DFT results

amorphous SiO$_{2}$ with 4.1 OH per 100 Å² of surface, reaction [C8H10O2Si]H* + RuO4 → [C8H10O2Si]ORuO2(OH)* at a full inhibitor layer of trimethoxy(phenyl)silane (bound by SiPh(OMe)3 + H* → SiC8H11O2* + CH4O; 2.1 per nm²), less one molecule per cell,, 1.45 nm² supercell | r²SCAN+rVV10 (remark: not checked against measurements; one patch of a glass that a learned potential made; the reference layer relaxed to a lower form; the slab has a lower form) | ΔE$_{r}$ for forming the adsorbed products from the non-interacting reactants -1.72 eV
the reaction RuH(PF3)* → Ru(PF3)* + H* on Ru(0001) | RPBE//rev-vdW-DF2 (remark: this method puts whole depositions too far uphill; a bond is so stretched that an adsorbate may be little more than its pieces; a ligand is bound by another atom than usual) | reaction energy for separately adsorbed reactants and products -0.15 eV
bond-breaking step that turns adsorbed Ti(NH$_{3}$)Br$_{3}$ into adsorbed Ti(NH$_{3}$)Br$_{2}$ plus bromine adatom on N/Ti-terminated TiN(100) | rev-vdW-DF2 (remark: this method puts whole depositions too far uphill) | reaction energy for separately adsorbed reactants and products 0.72 eV
reaction AlH(EtCp)* → Al(EtCp)* + H* on Al/Co-terminated CoAl(110) | RPBE//rev-vdW-DF2 (remark: this method puts whole depositions too far uphill) | reaction energy for separately adsorbed reactants and products -1.52 eV
Si(110) slab with the remaining surface sites capped by H atoms, reaction SiH2CH3* + H* → SiH2* + CH4(g) (elimination from an adsorbed fragment; the group's CH3 leaves with the other site's H) at two bonded surface atoms (Ge-SiH2CH3 and Ge-H), 1.25 nm² supercell | HSE06-D3(BJ)//r²SCAN+rVV10 with a ωB97M-V cluster correction (remark: not checked against measurements; the path's product lies well above the lowest) | ΔE$_{rxn}$ (to separated products) 2.05 eV | reaction energy (to the adsorbed products, before desorption) 1.90 eV | desorption energy of the gaseous byproduct 0.15 eV
reaction N2* → 2 N* on Co/Si-terminated CoSi(100) precovered with 9.4 SiCl per nm², surface cell area 1.17 nm² | RPBE//rev-vdW-DF2 (remark: not checked against measurements) | reaction energy for separately adsorbed reactants and products 2.69 eV
otherwise H-covered diamond(001)-2×1, reaction CH3* → CH2* + H* (decomposition of an adsorbed fragment; the group's H moves to a surface C atom that is bonded to its site) at the two atoms of one dimer (C-CH3 and bare C), 1.01 nm² surface cell | ωB97M-V//r²SCAN+rVV10 with a CCSD(T) cluster correction (remark: not checked against measurements) | reaction energy ΔE -0.29 eV
CH$_{3}$CHO* → CH$_{3}$CO* + H* step on the Si-terminated IrSi(011) slab (axes b < a < c) | rev-vdW-DF2 (remark: not checked against measurements) | reaction energy for separately adsorbed reactants and products -0.11 eV
the reaction Pt(acac)* + H* → Pt* + Hacac* on Pt(111), Hacac: acetylacetone (enol), acac: acetylacetonate | RPBE//rev-vdW-DF2 (remark: this method puts whole depositions too far uphill) | reaction energy for separately adsorbed reactants and products 1.12 eV
CHCHCHCCCHO* dissociation to CCHCHCCCHO* + H* at the (211) surface of rhodium | RPBE//rev-vdW-DF2 (remark: not checked against measurements) | reaction energy for separately adsorbed reactants and products -0.39 eV
MoOCl$_{4}$* + Si* → MoOCl$_{3}$* + SiCl* on Mo(321) | rev-vdW-DF2 (remark: this method puts whole depositions too far uphill) | reaction energy for separately adsorbed reactants and products -0.23 eV
amorphous TiO2 with 4.1 OH per nm², reaction [C5H6N]* + Ru(tmm)(CO)3 → [C5H6N]Ru(tmm)(CO)2* + CO (Ru(tmm)(CO)3 = tricarbonyl(trimethylenemethane)ruthenium) at a full inhibitor layer of pyridine (bound by pyridine + H* → C5H6N*; 1.4 per nm²), less one molecule per cell,, 1.46 nm² cell | ωB97M-V//r²SCAN+rVV10 (remark: not checked against measurements; a product has no bond to the surface, and might desorb; one patch of a glass that a learned potential made) | ΔE$_{r}$ for forming the adsorbed products from the non-interacting reactants 0.89 eV | overall energy change of reaction from isolated reactants to isolated products 1.17 eV
cleavage of Al(CH$_{3}$)$_{3}$* into Al(CH$_{3}$)$_{2}$* and CH$_{3}$* on γ-TiAl(110) terminated by Al | rev-vdW-DF2 (remark: this method puts whole depositions too far uphill) | reaction energy for separately adsorbed reactants and products 0.12 eV
WBr$_{2}$* + H* → WBr* + HBr* on W(110) | optB88-vdW//rev-vdW-DF2 (remark: this method puts whole depositions too far uphill) | reaction energy for separately adsorbed reactants and products 2.47 eV
the reaction Rh(CH2CHCH2)3* → Rh(CH2CHCH2)2(CH2CHCH)* + H* on Al/Rh-terminated RhAl(110) | rev-vdW-DF2 (remark: this method puts whole depositions too far uphill) | reaction energy for separately adsorbed reactants and products -1.66 eV
amorphous Si$_{3}$N$_{4}$ film surface with NH$_{2}$ and NH site densities of 4.3 and 4.3 nm⁻², respectively, reaction N-H* + Si2Cl6 → N-Si(SiCl3)Cl2* + HCl, 1.16 nm² supercell | ωB97M-V//r²SCAN+rVV10 (remark: not checked against measurements; its edge-sharing tetrahedra may be unusually reactive; one patch of a glass that a learned potential made; the adsorbed by-product has given its proton to another atom; the slab has a lower form) | ΔE$_{r}$ for forming the adsorbed products from the non-interacting reactants -1.35 eV | desorption energy E$_{des}$ of the gas-phase product 0.88 eV
hydroxylated monoclinic HfO2(-111), with 2.3 terminal OH and 2.3 bridging OH per nm², reaction Mo(CO)6 → Mo(CO)5* + CO (neutral ligand's displacement), 1.31 nm² cell | r²SCAN+rVV10 (remark: not checked against measurements) | reaction energy after desorption of the gaseous product, relative to the separated reactants -0.13 eV | E(adsorbed products) − E(separated reactants), before desorption -0.59 eV | desorption energy E$_{des}$ (gaseous product) 0.46 eV
reaction Mo(HN(CH3)2)(N(CH3)2)3(NH)* → Mo(N(CH3)2)3(NH)* + HN(CH3)2* on Mo/N-terminated β-Mo2N(001) | optB88-vdW//rev-vdW-DF2 (remark: this method puts whole depositions too far uphill) | reaction energy for separately adsorbed reactants and products -1.05 eV
reaction Ru(Me-amd)* → Ru* + Me-amd* on Ru/Si-terminated CsCl-type RuSi(110), Me-amd: N,N'-dimethylacetamidinate | rev-vdW-DF2 (remark: this method puts whole depositions too far uphill) | reaction energy for separately adsorbed reactants and products 0.27 eV
splitting of Ti(CH$_{3}$)Cl$_{2}$* into TiCl$_{2}$* and CH$_{3}$* on the Al$_{3}$Ti(110) surface with aluminum as the outermost layer | r²SCAN+rVV10//rev-vdW-DF2 (remark: this method puts whole depositions too far uphill; may include the slab's own magnetism) | reaction energy for separately adsorbed reactants and products 0.35 eV
the reaction SiF3I* → SiF3* + I* on Ni/Si-terminated NiSi(111) | rev-vdW-DF2 (remark: not checked against measurements) | reaction energy for separately adsorbed reactants and products -1.52 eV
amorphous Al$_{2}$O$_{3}$ with 7.2 OH per 100 Å² of surface, reaction [C4H12NSi]* + Mo(PhEt)2 → [C4H12NSi]Mo(PhEt)* + PhEt (Mo(PhEt)2 = bis(ethylbenzene)molybdenum) at a full inhibitor layer of bis(dimethylamino)dimethylsilane (bound by SiMe2(NMe2)2 + H* → SiC4H12N* + C2H7N; 1.8 per nm²), 1.11 nm² supercell | optB88-vdW//r²SCAN+rVV10 (remark: not checked against measurements; one patch of a glass that a learned potential made; the slab has a lower form) | overall energy change of reaction from isolated reactants to isolated products 1.83 eV
CH$_{2}$CCHCCH* → CHCCHCCH* + H* step on the Si-terminated PtSi(011) slab (axes b < a < c) | RPBE//rev-vdW-DF2 (remark: not checked against measurements) | reaction energy for separately adsorbed reactants and products 0.35 eV
reaction Ta(N(CH3)2)3(NH2)* → Ta(N(CH3)2)3* + NH2* on N-terminated ε-TaN(10-11) | RPBE//rev-vdW-DF2 (remark: this method puts whole depositions too far uphill) | reaction energy for separately adsorbed reactants and products -0.78 eV